DFT results

## O6 Sc1 Sr2 Ta1 (space group C2/m)
DFT (PBE) results
calculated energy gap: 3.37 eV